DFT results

Q: What does SevenNet-0 (machine-learned potential) give for HfTaC2 (R-3m)?
A: The formation energy is -0.86 eV per atom.

Q: What does LDA give for CaCu₅ (P6/mmm, hexagonal)?
A: The formation energy is -0.09 eV per atom.

Task: estimate the LDA result for Be5CdO6 (Cm).
Answer: formation energy -2.62 eV per atom

Q: What does PBE give for SnBiSbS₄ (I4̄m2, tetragonal)?
A: The formation energy is -0.25 eV per atom.

Q: What does PBE+U give for Sr₃FeNiO₆ (R3̄c, rhombohedral)?
A: The formation energy is -2.35 eV per atom.

Task: estimate the PBE result for scheelite-type BaWO₄ (remark: doubtful: it includes the strain energy of another functional's geometry).
Answer: formation energy -2.65 eV per atom
When BaWO4 (I41/a) is measured, the formation enthalpy is -407.7 kcal/mol, or -2.947 eV/atom (298 K).

Q: What does optB86b-vdW give for Ba₂ZrGeO₆ (Amm2, orthorhombic) (remark: doubtful: it includes the strain energy of another functional's geometry)?
A: The formation energy is -2.98 eV per atom.

Task: estimate the LDA result for YScInN₃ (I4mm, tetragonal).
Answer: formation energy -1.47 eV per atom

Q: What does PBE give for InGaSeTe (P4/mbm, tetragonal)?
A: The formation energy is -0.39 eV per atom.

Task: estimate the PBE result for MgSiO₃ (R32, rhombohedral).
Answer: formation energy -2.62 eV per atom
Measurements on MgSiO3 (enstatite, Pbca) find a formation enthalpy of -1546.8 kJ/mol, or -3.2063 eV/atom (298 K).

Q: What does LDA give for Ga₅AlAsSb₅ (Pmm2, orthorhombic)?
A: The formation energy is -0.18 eV per atom.

Task: estimate the r2SCAN result for PbGeO₄ (I4₁md, tetragonal) (remark: doubtful: it includes the strain energy of another functional's geometry).
Answer: formation energy -1.34 eV per atom